ordered Ge₀.₂₅Si₀.₇₅O₂ [Cmmm, No. 65], (001) in-plane biaxial strain of -1.5% by rigid-ion Morse (force field) -> V/N 8.5 Å^3/atom
Li₃PS₂Se₂ [P-42m, No. 111], Cmm2 chemical order, 57% hetero-pairs by PET-OMAD-S (machine-learned potential) (remark: doubtful: the cells may differ in a second way, such as a distortion that only some of them made, so their differences needn't come from the stated change) -> V/N 20.7 Å^3/atom
ordered Zr₀.₂Ti₀.₈N [R-3m, No. 166], uniaxial strain ∥ [0001]: -1% by PET-OMat-S (machine-learned potential) -> V/N 10.1 Å^3/atom
Rb₂VF₇ [Pmmn, No. 59] by PBE+U -> V/N 18.4 Å^3/atom